{"compound": "lithium and yttrium co-doped ZnO, rocksalt phase, at 16.7% and 16.7% of the cation sites, respectively", "system": "stress-free, one quasi-random Zn32Li8Y8O48 cell", "method": "HSE06 on r2SCAN+rVV10 geometries", "remark": "not checked against measurements", "VBM position with the wurtzite VBM as zero, anion-aligned [eV]": 0.00, "shift of the conduction band minimum from its wurtzite-phase value, referenced to the anions [eV]": 0.43}
{"compound": "α-quartz SiO2", "space_group": "P3221", "system": "Hf on Si's site next to S on O's site, charge +1, spin 1/2, about C1 symmetry, nucleus: S with 1 Si at 2.13 Å and 1 Hf at 2.74 Å, part of the defect and with the most spin", "method": "r2SCAN on HSE06 geometries", "remark": "the isotropic part lacks core polarization", "isotropic ³³S hyperfine constant [MHz]": 50.8, "b(³³S) [A∥ = a + 2b] [MHz]": 81.4}
{"compound": "As2Se3 in the amorphous state", "system": "reaction As-Se + HF → As-F + H-Se of one molecule with one As-Se bond, at one 2.4 Å bond picked as typical, with the attacked As bonded to 3 Se, and the leaving Se to 2 As at an angle of 106° to the bond", "method": "transition-state theory on r2SCAN+rVV10", "remark": "not checked against measurements; a learned potential made the glass; the highest of 2 saddles; a higher saddle may lie on the way; no tunnelling or back reaction", "log10 of the frequency factor in s⁻¹ at 25 °C, zero-point term included": 13.5, "decadic logarithm of the rate coefficient in s⁻¹ for a molecule in the site neighbouring the bond at 400 °C": 3.4, "log10 of the reaction rate per bond in s⁻¹ at 400 °C, in equilibrium with the gas at 1 bar": -0.8, "log10 of the frequency factor in s⁻¹ at 400 °C, zero-point term included": 12.9, "decadic logarithm of the rate coefficient in s⁻¹ for a molecule in the site neighbouring the bond at 900 °C": 7.3, "log10 of the reaction rate per bond in s⁻¹ at 900 °C, in equilibrium with the gas at 1 bar": 2.2}
{"compound": "near-interface O vacancy at SiO2 on fully relaxed Si0.25Ge0.75(001)", "system": "0.1 Å into the Si0.25Ge0.75 from interface 1, total charge 0, reaction: Si-Si + HF → Si-F + H-Si", "method": "HSE06 + transition-state theory with a kT/h prefactor", "remark": "one path at one site in one model; an end point may not be fully relaxed; not checked against measurements", "base-10 logarithm of the zero-point-corrected forward rate in s⁻¹ at 125 °C": -9.5, "base-10 logarithm of the zero-point-corrected forward rate in s⁻¹ at 400 °C": -0.1, "log10 kr (s⁻¹, ZPE-corrected, T = 125 °C)": -8.8, "log10 kr (s⁻¹, ZPE-corrected, T = 400 °C)": 0.3}
{"compound": "hafnium diboride", "space_group": "P6/mmm", "system": "fluorine trapped by the hafnium vacancy, F next to 6 B and 2 Hf, including the vacancy's formation, F taken from F2 gas, removed Hf referred to the pure element", "method": "r2SCAN meta-GGA", "remark": "not checked against measurements", "solution energy E_sol excluding zero-point energy [eV]": 4.74, "dissolution energy including zero-point vibrational energy [eV]": 4.76}
{"compound": "gaseous LaCl3(py)", "system": "name: trichloro(pyridine)lanthanum", "method": "binary-encounter-Bethe (BEB) theory on Hartree-Fock orbitals with an ωB97M-V threshold", "remark": "not checked against measurements", "maximum total electron-impact ionization cross section [Å²]": 25.8, "electron energy at the ionization cross section maximum [eV]": 72}
{"compound": "single iron adatom at a close-packed step of V(110)", "method": "transition-state theory on r2SCAN+rVV10 with PBEsol's prefactor", "remark": "this method missed its lab check on barriers; the adatom is metastable, as it's lower once it enters or rearranges the surface; functionals disagree on its spin", "k_edge per path for hopping along the step foot (T = 25 °C) [s⁻¹]": 4e+07, "k_edge per path for hopping along the step foot (T = 100 °C) [s⁻¹]": 4.2e+08, "k_edge per path for hopping along the step foot (T = 250 °C) [s⁻¹]": 6e+09, "k_edge per path for hopping along the step foot (T = 400 °C) [s⁻¹]": 2.6e+10}
{"compound": "HZO", "space_group": "Pc", "system": "nitrogen–scandium complex (N_O–Sc_Hf), polar orthorhombic phase, Hf and Zr in alternate (001) planes, charge 0, on the O site with 2 Hf at 2.04 to 2.13 Å and 1 Zr at 2.17 Å", "method": "r2SCAN meta-GGA", "remark": "such values missed their lab check", "initial-state chemical shift of the oxygen 1s binding energy for one atom 1.4 Å from the centre of the defect, referenced to the perfect lattice [eV]": 1.54, "initial-state chemical shift of the oxygen 1s binding energy for one atom 2.2 Å from the centre of the defect, referenced to the perfect lattice [eV]": -0.21, "initial-state chemical shift of the oxygen 1s binding energy for one atom 2.4 Å from the centre of the defect, referenced to the perfect lattice [eV]": -0.26, "initial-state chemical shift of the oxygen 1s binding energy for one atom 2.6 Å from the centre of the defect, referenced to the perfect lattice [eV]": -0.06, "initial-state chemical shift of the oxygen 1s binding energy for one atom 2.9 Å from the centre of the defect, referenced to the perfect lattice [eV]": -0.13, "oxygen 1s initial-state core-level shift (CLS) in binding energy with respect to the pristine crystal, for the one atom with the lower value among 2 inequivalent types 3.1 Å from the center of the defect [eV]": -0.16}
{"compound": "wurtzite gallium nitride", "space_group": "P6_3mc", "system": "iron–magnesium complex (Fe_Ga–Mg_Ga), charge 0, spin 2, about Cs symmetry, nucleus: Mg with 4 N at 2.02 to 2.14 Å, part of the defect, 3.15 Å from the atom with the most spin", "method": "DD-PBE0 on HSE06 geometries", "²⁵Mg quadrupolar coupling constant CQ [MHz]": 8.81, "atomic spin population (Voronoi partitioning) [electrons]": 0.000}
{"compound": "amorphous In-Zn oxide (In:Zn = 1:5)", "system": "O atom (bonded to 2 In and 2 Zn; to 2 In and 1 Zn without the defect; 3.75 Å from the defect) at interstitial H (charge +1; as a hydroxyl; nearest metals Zn at 2.4 Å, Zn at 2.4 Å, Zn at 2.5 Å, In at 2.7 Å and Zn at 2.7 Å)", "method": "HSE06 on r2SCAN geometries", "remark": "such values missed their lab check; a learned potential made the glass", "NQCC C_Q for ¹⁷O [MHz]": -3.32}
{"compound": "Ir(CH2CHCH2) adsorbed on the Ir(111) surface precovered with 5.8 × 10^14 N atoms/cm²", "system": "1.03 nm² cell", "method": "rev-vdW-DF2", "net adsorbate charge (Bader partitioning of the electron density) [e]": 0.48, "ΔWF on adsorption [eV]": -1.10, "upper end of the adsorbate's harmonic vibrational spectrum [cm⁻¹]": 3103}
{"compound": "ruthenium", "space_group": "P6_3/mmc", "system": "Os substituting for Ru at the basal ⟨a⟩ edge dislocation, Burgers vector 1/3⟨11-20⟩, line along ⟨1-100⟩, glide plane (0001), one defect per 9.3 Å of line", "method": "r2SCAN on PBEsol geometries", "remark": "this method missed its lab check in other metals", "defect–dislocation interaction energy, with attraction counted as positive [eV]": 0.05}
{"compound": "gaseous NbCl4(NCO)", "system": "name: tetrachloro(isocyanato)niobium", "method": "G0W0@ωB97X-D3(BJ)//ωB97X-D3(BJ)", "remark": "not checked against measurements", "binding energy of occupied level 13, counted from the highest, with levels of like energy grouped [eV]": 25.5, "binding energy of occupied level 14, counted from the highest, with levels of like energy grouped [eV]": 28.9, "binding energy of occupied level 15, counted from the highest, with levels of like energy grouped [eV]": 34.5}
{"compound": "hydroxylated monoclinic HfO2 (001) facet with 7.6 μ-OH groups per nm²", "system": "surface Hf atom (bonded to 6 O, and to Cl of the adsorbate; 1.1 Å below the adsorbate-free surface's top heavy atom) beside intact adsorbed AlCl3, coverage 0.95 per nm²", "method": "r2SCAN on r2SCAN+rVV10 geometries", "remark": "at best metastable, as a reacted form is lower", "Bader atomic charge q(Hf) in the electronic ground state [e]": 2.64, "Hf Bader charge (core-hole state, incl. hole charge) [e]": 2.78}
{"compound": "cobalt disilicide", "space_group": "Fm-3m", "system": "randomly distributed C interstitials, 12.1 per 100 lattice sites, begun on the site that a learned potential chose", "method": "DFT (PBEsol)", "remark": "the interstitials may not be on their most stable site; the lattice partly rebuilt itself on relaxing; a cell changed shape, which a film might not allow; not fully relaxed", "ΔE per interstitial, if relaxed instead from a start near Co sites with those atoms pushed between the sites [eV]": 0.08, "ΔE per interstitial on starting from the DFT-chosen site rather than the original one [eV]": -0.20}
{"compound": "gas-phase ion-pair formation e⁻ + Ti(NMe2) → Ti⁻ + NMe2⁺ (rearranged) + e⁻", "method": "B2GP-PLYP-D3(BJ)//ωB97X-D3(BJ)", "remark": "not checked against measurements; a ground state's spin is unsure", "thermodynamic threshold (T = 0 K) [eV]": 8.59}